When cubic In2Cr3O12 (P213, No. 198) is calculated with r2SCAN, the net magnetic moment is 0.00 μB per atom.

When a (0001)-oriented surface of trigonal Sr7CuIr16O48 (P31m, No. 157) is calculated with r2SCAN, the surface energy is 0.65 J/m².

When Ni3CuZn4 (P4/mmm) is calculated with r2SCAN, the volume is 11.8 Å³ per atom.

When tetragonal NaSrSiTe (P-4, No. 81) is calculated with r2SCAN+rVV10, the volume is 32.1 Å³ per atom.

We ran HSE06 on triclinic Na7Pr16CuGeRu7O48 (P-1, No. 2) (remark: 4f moments left out; the magnetic order is undecided) and found that its net magnetic moment is 0.03 μB per atom.

We ran r2SCANh on W24N47Cl (P1) and found that its calculated band gap with spin-orbit coupling is 1.04 eV, its density is 5.89 g/cm³ and its energy above competing phases is 217 meV/atom.

We ran r2SCAN on monoclinic Ba12V4O19 (C2/m, No. 12) and found that its shear modulus is 36 GPa and its Young's modulus is 92 GPa.

When monoclinic MnRhB2 (P21/c, No. 14) is calculated with r2SCAN, the volume is 9.3 Å³ per atom.